Calculated properties

We ran r²SCAN with HSE06 band edges on a Sn-on-Ca antisite defect (Sn_Ca) in Ca6O8Sn in Fm-3m (at the chemical potential limit most favorable to the defect) (remark: further charges may be stable) and found that its defect formation energy ΔH_D,q (q = +2, E_F = E_V) is -4.74 eV, its defect formation energy ΔH_D,q (q = +1, E_F = E_V) is -1.26 eV and its defect formation energy ΔH_D,q (q = 0, E_F = E_V) is 1.77 eV.